First-principles data

amorphous InGaO_x (In/Ga = 3/1), In atom (bonded to 6 O; to 5 O without the defect; 2.72 Å from the defect) at interstitial H (charge +1; as a hydroxyl; nearest metals In at 2.7 Å, In at 2.7 Å, In at 2.8 Å, Ga at 3.1 Å and In at 3.5 Å) | LAK on r2SCAN geometries (remark: such values missed their lab check, which had only other elements; a learned potential made the glass) | quadrupole coupling C_Q of ¹¹⁵In 180 MHz
amorphous mixed oxide of indium, gallium and zinc in the atomic proportions 3:2:1, In atom (bonded to 5 O; 3.21 Å from the defect) at an O vacancy holding one H (charge +1; as H on metal; the missing O was bonded to 3 In; nearest metals In at 2.0 Å, In at 2.5 Å, In at 3.2 Å, In at 3.3 Å and Ga at 3.5 Å) | LAK on r2SCAN geometries (remark: such values missed their lab check, which had only other elements; a learned potential made the glass) | quadrupole coupling C_Q of ¹¹⁵In 424 MHz
amorphous mixed oxide of indium, gallium and zinc in the atomic proportions 3:1:1, In atom (bonded to 6 O; 3.71 Å from the defect) at an O vacancy holding one H (charge +1; as H on metal; the missing O was bonded to 4 In; nearest metals In at 2.1 Å, In at 2.2 Å, In at 2.6 Å, In at 2.6 Å and In at 3.7 Å) | HSE06 on r2SCAN geometries (remark: such values missed their lab check, which had only other elements; a learned potential made the glass; the sign means little, as η is near 1) | quadrupole coupling C_Q of ¹¹⁵In 192 MHz
amorphous InZnO_x (In/Zn = 5/1), In atom (bonded to 5 O at 2.09 to 2.20 Å), undefected host, quenched structure no. 5 | LAK on r2SCAN geometries (remark: such values missed their lab check, which had only other elements; a learned potential made the glass) | quadrupole coupling C_Q of ¹¹⁵In 100 MHz
amorphous InZnO_x (In/Zn = 2/1), In atom (neighbours O at 2.08, 2.08, 2.09, 2.21 and 2.25 Å; nearest metal In at 3.14 Å; 2.89 Å from the defect) at interstitial H (charge +1; as a hydroxyl; nearest metals Zn at 2.4 Å, In at 2.6 Å, Zn at 2.8 Å, In at 2.9 Å and In at 2.9 Å) | LAK on r2SCAN geometries (remark: such values missed their lab check, which had only other elements; a learned potential made the glass) | quadrupole coupling C_Q of ¹¹⁵In 307 MHz | field-gradient asymmetry η 0.28
amorphous mixed oxide of indium, gallium and zinc in the atomic proportions 4:1:1, In atom (bonded to 6 O; to 5 O without the defect; 3.54 Å from the defect) at interstitial H (charge +1; as a hydroxyl; nearest metals Zn at 2.5 Å, In at 2.6 Å, In at 2.6 Å, In at 3.3 Å and Zn at 3.4 Å) | HSE06 on r2SCAN geometries (remark: such values missed their lab check, which had only other elements; a learned potential made the glass; the sign means little, as η is near 1) | quadrupole coupling C_Q of ¹¹⁵In 234 MHz